Simulation summary

SnZnMg₂Se₄ [Pmm2, #25] | MACE-MPA-0 (machine-learned potential) (remark: without LO-TO splitting) | highest phonon wavenumber at q = 0 (without LO–TO splitting): 215 cm-1
Mn2Fe2Co3 [Cm] | MACE-MPA-0 (machine-learned potential) (remark: without LO-TO splitting) | highest phonon wavenumber at q = 0 (without LO–TO splitting): 264 cm-1